We ran r2SCAN+rVV10 on BaGeSiS<sub>4</sub> (space group P2<sub>1</sub>/m, #11) and found that its E<sub>form</sub> is -1.19 eV atom⁻¹.

When the sodium strontium manganese iodide Na<sub>2</sub>SrMnI<sub>6</sub> (space group R3, #146) is calculated with r2SCAN+U+rVV10, the m<sub>e</sub>* (∥ ab) is 3.5 m_e and the effective mass of electrons along the crystallographic c axis is 8.9 m_e.

We ran r2SCAN+U on BaVWO6 (space group C2) and found that its Ba 5p PDOS per atom integrated over occupied states is 5.9, its occupied Ba 5p band center relative to the valence band maximum is -11.49 eV, its V 3d PDOS per atom integrated over occupied states is 2.9, its occupied V 3d band center relative to the valence band maximum is -3.54 eV, its W 5d PDOS per atom integrated over occupied states is 2.9 and its occupied W 5d band center relative to the valence band maximum is -5.59 eV.

We ran DFT-r2SCAN on Zr<sub>2</sub>Pd<sub>9</sub>Au intermetallic (space group P4/mmm, #123) and found that its absorptive part of the interband relative permittivity at 3 eV is 16 and its absorptive part of the interband relative permittivity at 5 eV is 7.4.